| formula | symmetry | system | method | remark | E_vac − EF [eV] |
|---|---|---|---|---|---|
| Na3VBr6(100) surface | C2 | 13.4 Å slab | PBEsol | - | 5.19 |
| Ba2CuO4(001) surface | I4/mmm | 6.4 Å slab | PBEsol | - | 3.29 |
| Sc2Al3Ge2(100) surface | C2/m | 4.8 Å slab | PBEsol | - | 4.09 |
| MgHf5Ir6(001) surface | Immm | 13.0 Å slab | PBEsol | - | 4.53 |
| Ca5Zn4Ge | - | (110) film, about 10 Å thick (on the ordered crystal's own axes) | HSE06 | - | 3.13 |
| Ti4CuZn | - | (110) thin film, roughly 10 Å in thickness, outermost Cu sites occupied by Ag | r2SCAN | doubtful: the cells may be in different spin or electronic states, so their differences needn't come from the stated change | 4.01 |
| Au2ZnAl2(100) surface | Pmmn | 10.7 Å slab | PBEsol | - | 4.70 |
| IrCo2Al(110) surface | P4/mmm | 7.4 Å slab | r²SCAN+rVV10 | - | 4.73 |
| ScHfIr2(110) surface | P4/mmm | 11.0 Å slab | r2SCAN | - | 4.27 |
| NbIr | - | (001) film, about 10 Å thick, with V for the outermost Nb | r2SCAN | - | 4.38 |
| palladium diselenide (PdSe2) | - | (11-20) thin film, roughly 8 Å in thickness, outermost Pd sites occupied by Mo | HSE06 | - | 5.36 |
| CaBi(10-10) surface | P63/mmc | 8.4 Å slab | r²SCAN+SOC | doubtful | 2.62 |
| AuAl(0001) surface | P63/mcm | 7.1 Å slab | vdW-DF2 | - | 4.84 |
| MgIrZn2(100) surface | I4/mmm | 7.6 Å slab | r2SCAN | - | 4.15 |
| HfAuIn(001) surface | Cmcm | 5.1 Å slab | r2SCAN | - | 3.94 |
| cobalt diselenide (CoSe2) | - | (100) thin film, roughly 9 Å in thickness, outermost Se sites occupied by S | r2SCAN | - | 5.39 |
| ScZr2N3(10-10) surface | P-3m1 | 11.1 Å slab | r2SCAN | - | 3.99 |
| Sc4Ga2O | - | (100) thin film, approximately 8 Å thick, indexed in the unit cell of the ordered structure | r²SCAN-L | - | 3.10 |
| ScRh6Ga5(010) surface | Cmmm | 19.2 Å slab | optB88-vdW | - | 5.13 |
| Zr3CoBi | P21/m | (100) surface, 13.5 Å film | MS-B86bl | - | 3.48 |
| PdGa3 | - | (100) thin film, roughly 8 Å in thickness, outermost Ga sites occupied by Cd | optB88-vdW | - | 4.39 |
| Sc3NiAl3Si2 | - | (10-10) thin film, approximately 11 Å thick, indexed in the unit cell of the ordered structure | PBEsol | - | 3.46 |
| Zr4Al(001) surface | I4/m | 8.5 Å slab | r²SCAN+rVV10 | - | 3.79 |
| Zr3Fe2Cu | - | (110) thin film, ~9 Å thick | SOGGA | - | 3.97 |
| Sr2Ag6Sn(11-20) surface | P-3m1 | 11.9 Å slab | HSE06 | - | 3.58 |
| LaPd4Ge2 | P42/mnm | (001) surface, 7.9 Å film | PBEsol | - | 4.11 |
| LaCoGeN(100) surface | P4/nmm | 3.8 Å slab | HSE06 | doubtful | 3.00 |
| Pt2Ni3Sn4(11-20) surface | P3m1 | 4.2 Å slab | PBEsol | - | 4.51 |
| Mg2Pd3Sb(11-20) surface | P-3m1 | 4.5 Å slab | HSE06 | doubtful | 4.05 |
| TiVAl2 | - | (100) thin film, ~8 Å thick ({110} of the parent tetragonal lattice), outermost Al replaced by Tl | r2SCAN | doubtful | 4.14 |
| Ta6W5Mo(010) surface | Immm | 20.4 Å slab | r2SCAN | - | 4.86 |
| ScTi2PtN(100) surface | I4/mcm | 11.4 Å slab | HISS | - | 3.09 |